Crystal; Symmetry; Case; Method; Remark; Formation energy [eV]
CuFeCo4Se8; I-4m2; neutral Fe-on-Co antisite, 28-atom cell, from the pure elements; SevenNet-0 (machine-learned potential); not the ground state; 0.18